Calculated properties

## Cr₂MnFeAl₂ in #99
r2SCAN results
formation energy per atom: -0.08 eV/atom

## Sc₃V₂Si₃ in #193
r2SCAN results
formation energy per atom: -0.72 eV/atom

## Sr₁₆RhV₇O₃₂ in #123
r²SCAN+U results
formation energy per atom: -2.94 eV/atom

## CdGa₄As₄S in #160
r2SCAN results
formation energy per atom: -0.52 eV/atom